Simulation summary

Gd_Hf–V_O pair at the 180° (010) DW in polar o-phase HfO2 (Pca2_1), defect complex of charge +1 at (0, 0, 0) and (0.25, -0.25, -0.25) in the paraelectric parent cell, 3-coordinated O site, one per 53 Å² of wall, tetragonal pattern unreversed, polar layers unshifted, oxygen staying within its cation tetrahedron as the wall advances by r2SCAN on r2SCAN+rVV10 geometries (remark: not checked against measurements) → barrier for the same area of wall without the defect 0.282 eV
substitutional Y_Hf defect at the (100) 180° domain wall of Pca2_1 HfO2, with the tetragonal pattern reversed and the polar layers in register, charge -1, defect at (0, 0, 0) of the non-polar parent's cell, one defect per 51 Å² of wall, wall moving with oxygen crossing the cation plane by LDA on r2SCAN+rVV10 geometries (remark: not checked against measurements) → barrier for the same area of wall without the defect 0.124 eV
Si in place of Al at the 180° domain wall on (21-30) in wurtzite AlN, an IDB* with a kink every 2½ cells, whose step moves those kinks, at +2% biaxial strain across the polar axis, charge +1, one defect per 82 Å² of wall by LDA on r2SCAN+rVV10 geometries (remark: not checked against measurements) → barrier for the same area of wall without the defect 0.779 eV
Al_Hf–V_O pair at the 180° (010) DW in polar o-phase Hf0.5Zr0.5O2 (Pca2_1), polar layers in register with no change of tetragonal pattern, alternating cation planes normal to c, complex with q = +1 at (0, 0, 0) and (0.25, -0.25, -0.25) referred to the non-polar parent cell, O site in 3-fold coordination, domain boundary area of 53 Å² per complex, boundary moving while oxygen ions remain in their cation tetrahedra by PBEsol on r2SCAN+rVV10 geometries (remark: not checked against measurements) → barrier for the same area of wall without the defect 0.127 eV
Al_Hf–V_O pair at the 180° (010) DW in polar o-phase HfO2 (Pca2_1), wall propagation by O passage through the cation plane, tetragonal mode flipped with zero polar-layer shift (local Pbca stacking), total defect charge +1, sites (0, 0, 0) and (0.25, -0.25, 0.25) of the nonpolar prototype cell, 3-fold O site, areal pair density 1/(53 Å²) by r2SCAN on r2SCAN+rVV10 geometries (remark: not checked against measurements) → barrier for the same area of wall without the defect 0.856 eV
N vacancy at the 180° domain wall on (10-10) in wurtzite AlN, zigzag inversion domain boundary IDB*, -2% biaxial strain in the basal plane, charge state +1, one defect per 92 Å² of wall area, wall kept planar as it moves by r2SCAN on r2SCAN+rVV10 geometries (remark: not checked against measurements) → barrier for the same area of wall without the defect 3.798 eV
Ca-for-Al substitution at the (10-10) 180° domain wall of wurtzite-structure AlN, IDB*-type inversion domain wall (zigzag), defect in the -1 charge state, areal defect density 1/185 Å⁻², flat-wall migration by r2SCAN+rVV10 (remark: not checked against measurements) → barrier for the same area of wall without the defect 6.034 eV
La_Hf–V_O pair at the 180° (010) DW in polar o-phase Hf0.5Zr0.5O2 (Pca2_1), Pbca-like DW, reversed tetragonal mode, in-register polar layers, c-layered cations, q = +1, pair at nonpolar parent positions (0, 0, 0) and (0.25, -0.25, 0.25), O site (CN = 3), ADW = 53 Å² per pair, DW motion via the through-cation-plane O path by LDA on r2SCAN+rVV10 geometries (remark: not checked against measurements) → barrier for the same area of wall without the defect 0.766 eV
Hf-for-Al substitution at the (10-10) 180° domain wall of wurtzite-structure AlN, zigzag inversion domain boundary IDB*, -2% biaxial strain in the basal plane, charge state +1, one defect per 92 Å² of wall area, wall kept planar as it moves by r2SCAN+rVV10 (remark: not checked against measurements) → barrier for the same area of wall without the defect 3.814 eV
substitutional Y_Hf defect at the (110) 180° domain wall of Pca2_1 Hf0.5Zr0.5O2, with the tetragonal pattern reversed and the polar layers in register, cations ordered in planes that alternate along c, charge -1, defect at (0, 0, 0) of the non-polar parent's cell, one defect per 74 Å² of wall, wall moving with oxygen crossing the cation plane by r2SCAN on r2SCAN+rVV10 geometries (remark: not checked against measurements; depends on the cell's width) → barrier for the same area of wall without the defect 0.262 eV
substitutional N_O defect at the (010) 180° domain wall of Pca2_1 Hf0.5Zr0.5O2, tetragonal distortion in antiphase across a Pbca-like boundary, polar layers not offset, cation planes alternating along the c axis, net charge -1, defect at nonpolar parent coordinates (0.25, 0.75, 0.25), O site of coordination number 3, 53 Å² of boundary per defect, boundary motion with O traversing the cation plane by PBEsol on r2SCAN+rVV10 geometries (remark: not checked against measurements) → barrier for the same area of wall without the defect 0.729 eV
vacancy on the O sublattice at the 180° ferroelectric domain wall on (100) in polar orthorhombic (Pca2₁) Hf0.5Zr0.5O2, DW with no tetragonal-mode reversal or polar-layer shift, alternating (001) cation planes, charge state 0, 4-coordinate O site at (0.25, 0.25, 0.25) of the nonpolar parent, 51 Å² of DW per defect, DW migration with O kept inside its cation tetrahedron by r2SCAN on r2SCAN+rVV10 geometries (remark: not checked against measurements; depends on the cell's width) → barrier for the same area of wall without the defect 0.292 eV
Ti-for-Al substitution at the (11-20) 180° domain wall of wurtzite-structure AlN, armchair domain wall, defect charge +1, wall area per defect 107 Å², moving as a flat plane by LDA on r2SCAN+rVV10 geometries (remark: not checked against measurements) → barrier for the same area of wall without the defect 1.946 eV
N in place of O at the 180° domain wall on (100) in tetragonal BaTiO3, with a and b clamped to SrTiO3, charge -1, defect at (0.5, 0.5, 0) of the non-polar parent's cell, one defect per 65 Å² of wall, wall moving held flat by HSE06 on r2SCAN+rVV10 geometries (remark: not checked against measurements; may not be converged with the cell's length) → barrier for the same area of wall without the defect 0.413 eV
Mg in place of Al at the 180° domain wall on (21-30) in wurtzite AlN, an IDB* with a kink every 2½ cells, whose step moves those kinks, at +4% biaxial strain across the polar axis, charge -1, one defect per 83 Å² of wall by PBEsol on r2SCAN+rVV10 geometries (remark: not checked against measurements) → barrier for the same area of wall without the defect 0.581 eV
substitutional N_O defect at the (010) 180° domain wall of Pca2_1 HfO2, same tetragonal distortion in both domains, no polar-layer offset, q = -1, defect at nonpolar parent coordinates (0.25, 0.75, 0.25), 3-coordinate O site, 53 Å² of DW per defect, DW motion without O leaving its cation tetrahedron by HSE06 on r2SCAN+rVV10 geometries (remark: not checked against measurements) → barrier for the same area of wall without the defect 0.254 eV
Y in place of Zr paired with a vacancy of O at the 180° domain wall on (010) in polar orthorhombic (Pca21) ZrO2, with the tetragonal pattern kept and the polar layers in register, charge +1, defect at (0, 0, 0) and (0.25, -0.25, 0.25) of the non-polar parent's cell, 3-fold O site, one defect per 54 Å² of wall, wall moving with oxygen staying in its cation tetrahedron by LDA on r2SCAN+rVV10 geometries (remark: not checked against measurements) → barrier for the same area of wall without the defect 0.174 eV
wurtzite AlN with a proton bonded to N at its 180° (21-30) domain wall, stepped IDB* (a kink each 2½ cells), propagating through movement of those kinks, net defect charge +1, one defect in each 82 Å² of wall by HSE06 on r2SCAN+rVV10 geometries (remark: not checked against measurements) → barrier for the same area of wall without the defect 1.011 eV
Al in place of Zr at the 180° domain wall on (010) in polar orthorhombic (Pca21) ZrO2, with the tetragonal pattern kept and the polar layers in register, charge -1, defect at (0, 0, 0) of the non-polar parent's cell, one defect per 54 Å² of wall, wall moving with oxygen staying in its cation tetrahedron by LDA on r2SCAN+rVV10 geometries (remark: not checked against measurements) → barrier for the same area of wall without the defect 0.174 eV
substitutional Nb_Zr defect at the (010) 180° domain wall of Pca2_1 ZrO2, tetragonal order parameter of opposite sign on the two sides, polar layers in registry, local Pbca stacking, charge q = +1, defect at (0, 0, 0) referred to the nonpolar parent cell, 54 Å² of wall per defect, wall moves by O shifting across the cation plane by LDA on r2SCAN+rVV10 geometries (remark: not checked against measurements) → barrier for the same area of wall without the defect 0.690 eV
La in place of Hf at the 180° domain wall on (010) in polar orthorhombic (Pca21) HfO2, with the tetragonal pattern reversed and the polar layers in register, which is locally Pbca, charge -1, defect at (0, 0, 0) of the non-polar parent's cell, one defect per 53 Å² of wall, wall moving with oxygen staying in its cation tetrahedron by r2SCAN+rVV10 (remark: not checked against measurements) → barrier for the same area of wall without the defect 2.124 eV
a proton bound to O at the head-to-tail 90° domain wall on (011) in polar orthorhombic (Pca21) HfO2, a twin that exchanges b and c, by the operation (a,c,b), charge +1, defect at (0.25, 0.75, 0.75) of the non-polar parent's cell, 3-fold O site, one defect per 74 Å² of wall, wall moving with oxygen staying in its cation tetrahedron by HSE06 on r2SCAN+rVV10 geometries (remark: not checked against measurements) → barrier for the same area of wall without the defect 0.060 eV
a vacancy of Ga paired with O in place of N at the 180° domain wall on (10-10) in wurtzite GaN, the zigzag inversion boundary IDB*, charge -2, defect at (0.333, 0.667, 0) and (-0.333, 0.333, 0) of the non-polar parent's cell, one defect per 99 Å² of wall, wall moving held flat by LDA on r2SCAN+rVV10 geometries (remark: not checked against measurements) → barrier for the same area of wall without the defect 3.459 eV
Sc substituting for Al paired with an N vacancy at the 180° domain wall on (11-20) in wurtzite AlN, inversion domain boundary of armchair type, boundary area per complex 107 Å², charge state +1, constituents at (0.333, 0.667, 0) and (-0.333, 0.333, 0) in the nonpolar reference structure, boundary forced to stay flat as it advances by PBEsol on r2SCAN+rVV10 geometries (remark: not checked against measurements) → barrier for the same area of wall without the defect 1.873 eV